Rb2SnBr2Cl4 (I4/mmm) by r²SCAN+D3(BJ)-ATM -> average ε∞ 2.952, n∞ (orientational average) 1.718
Hf₆TeS (I222) by optPBE-vdW -> formation energy -0.48 eV/atom
Ga₃AlSe₄ (P6₃mc), V_Se⁰ (site 3 of 4), vs. pure elements, 48 atoms/cell by rVV10 -> defect formation energy 2.65 eV
ZrRhAs (P31m), V_Zr⁰, vs. pure elements, 27 atoms/cell by GGA-PBEsol -> defect formation energy 2.87 eV
Ga₄AlAs₅ (010) (Cm), 8.1 Å thick film by DFT-LDA (remark: doubtful: it includes the strain energy of another functional's geometry) -> E_surf 0.84 J/m2
MoO₂ (molybdenum dioxide), (111)-oriented slab, ≈8 Å thick, O → Se substitution at the outermost O sites by WC -> magnetization M 0.20 μB per atom
BaAgCrTe3 (P21/m), (010) surface, 8.5 Å film by HISS -> magnetization M 0.50 μB per atom
Ti₄VPd₃ (P4/mmm) by r²SCAN -> DOS within ~0.4 eV of EF 1.064 states/eV per atom
Ni2B (Pnma), (001) surface, 9.3 Å film by GGA-PBEsol -> DOS within ~0.2 eV of EF 0.592 states/eV per atom
CsKCd₂Sb₂ (P3̄m1) by PET-MAD-S 1.6 (machine-learned potential) -> Voigt–Reuss–Hill shear modulus 16.59 GPa, polycrystalline Young's modulus (Hill) 39.98 GPa, second-order elastic constant C11 69.42 GPa, second-order elastic constant C12 19.11 GPa, second-order elastic constant C13 8.44 GPa, second-order elastic constant C33 23.63 GPa
Hg₃ZnS₄ (Cm) by Stillinger-Weber (force field) -> bulk modulus 69 GPa
RbNiBr₃ (rubidium nickel tribromide) (P6₃/mmc), (101̄0)-oriented surface, 12.5 Å thick film by PBEsol+DMFT (remark: not the ground state) -> calculated E_gap 4.29 eV